First-principles data

Compound; Symmetry; Functional; Result
Cd2B2O5 (cadmium pyroborate); P-1; r²SCAN; "root mean square displacement (RMSD) of O along the crystallographic a axis at 298 K 0.120 Å; RMS atomic displacement (O, b axis, 298 K) 0.103 Å; rms displacement of O along c at 298 K 0.100 Å"
As4Ba3P2Sr3; P-62m; r2SCAN+rVV10; "rms displacement of P along c at 298 K 0.097 Å; P RMS displacement ⊥ c at 298 K 0.109 Å"
Bi2CuF12; P-1; r2SCAN+rVV10; "root mean square displacement (RMSD) of F along the crystallographic a axis at 298 K 0.140 Å; RMS atomic displacement (F, b axis, 298 K) 0.135 Å; rms displacement of F along c at 298 K 0.138 Å"
1T-PtSe2; P-3m1; r2SCAN+rVV10; "rms displacement of Pt along c at 298 K 0.105 Å; Pt RMS displacement ⊥ c at 298 K 0.064 Å; rms displacement of Se along c at 298 K 0.105 Å; Se RMS displacement ⊥ c at 298 K 0.079 Å"